First-principles data

(100) Zn₂Ge₃O₈ surface (space group C2/m), film 14.4 angstroms in thickness by DFT (LDA) => ionization energy 6.67 eV
KMg2Cd2As3 (space group R-3m), (11-20) surface, 4.4 Å film by SOGGA => ionization energy 4.23 eV
MgAc2O4 (space group I4/mmm), (100) surface, 9.8 Å film by DFT-PBEsol => ionization energy 3.72 eV
(010) AgCdInSe₃ surface (space group Cm), film 10.7 angstroms in thickness by HSE12s => ionization energy 6.18 eV